First-principles data

| formula | case | theory | remark | shortest bond from adsorbate Al to surface Mo [Å] | shortest bond from adsorbate H to surface Mo [Å] | Al-N bond length within the adsorbate [Å] | C-N bond length within the adsorbate [Å] | longest Al-H bond length within the adsorbate [Å] |
|---|---|---|---|---|---|---|---|---|
| AlH₃(N(CH₃)₃) on Cl-precovered Mo(110), 8.0 Cl per nm² | 1.12 nm² surface supercell | rev-vdW-DF2 | the layer rearranges into a higher form than its reference, and a lower one may exist; it may split as it lands | 2.65 | 1.83 | 2.03 | 1.49 | 1.94 |